Simulation summary

formula; theory; remark; ledge-diffusion hop rate per path along the step bottom at 25 °C [s⁻¹]; ledge-diffusion hop rate per path along the step bottom at 100 °C [s⁻¹]
one adsorbed copper atom at a step with a triangular microfacet (B type) on the (0001) surface of titanium; transition-state theory on PBEsol; the same calculation in r2SCAN+rVV10 missed its lab check on barriers; 9.3e+09; 2.7e+10